Computed values

| Crystal | Case | Theory | Remark | Result |
|---|---|---|---|---|
| freestanding Hf0.5Zr0.5O2 membrane with (001) faces and 6 cation layers, derived from the monoclinic P21/c polymorph | layered Hf/Zr ordering, 1 adsorbed HF per face, 27 Å² surface cell | HSE06 on r²SCAN+rVV10 geometries | not checked against measurements; sensitive to the arrangement of H; the k-mesh can miss a band edge | ionization energy of the surface with the higher vacuum level 8.68 eV; surface ionization potential on the side where the vacuum level lies lower 8.58 eV; χ (face with higher E_vac) 3.13 eV; electron affinity relative to the lower of the film's two vacuum levels 3.03 eV; calculated band gap (counting any surface states) 5.55 eV |
| a free-standing (010) film of 6 cation layers cut from polar orthorhombic (Pca21) HfO2 | polar axis c, with 2 HF taken up on each face per 26 Å² cell | HSE06 on r²SCAN+rVV10 geometries | not checked against measurements; sensitive to the arrangement of H; the k-mesh can miss a band edge | ionisation potential averaged over the two faces 8.77 eV; electron affinity E_vac − E_C (avg. of both sides) 2.53 eV; calculated band gap (counting any surface states) 6.24 eV |
| freestanding ZrO2 membrane with (110) faces and 4 cation layers, derived from the monoclinic P21/c polymorph | without adsorbed species | HSE06 on r²SCAN+rVV10 geometries | this method missed its lab check; the k-mesh can miss a band edge | E_vac − E_VBM(bulk) averaged over both surfaces 6.82 eV |
| freestanding anatase-phase (I41/amd) TiO2 nanosheet with (100) faces and 8 cation layers | +2% in-plane biaxial strain, unpassivated | r²SCAN+rVV10 | not checked against measurements; the k-mesh can miss a band edge | ionisation potential averaged over the two faces 7.39 eV; electron affinity E_vac − E_C (avg. of both sides) 4.75 eV; calculated band gap (counting any surface states) 2.64 eV |